DFT results

| formula | system | functional | remark | core-electron binding energy shift ΔCEBE of In 3d from the In mean in the defect-free film [eV] |
|---|---|---|---|---|
| amorphous InGaZnO4 (cooled at 270 K/ps) | In atom (with a share of the trapped electrons; neighbours O at 2.16, 2.22, 2.23 and 2.34 Å; nearest metal Zn at 2.61 Å; 1.88 Å from the defect) at an O vacancy holding one H (charge -1; as H on metal; the missing O was bonded to 2 In and 1 Ga; nearest metals Zn at 1.5 Å, In at 1.9 Å, Zn at 2.1 Å, Zn at 2.6 Å and Ga at 3.0 Å) | LAK ΔSCF on r2SCAN geometries | not checked against measurements; a learned potential made the glass; metals trap two of the electrons, and in HSE06 such forms are almost never as stable as charge +1; includes a lasting rearrangement of the glass; without the cell's charged background, about 0.2 eV higher per unit of positive charge | -0.10 |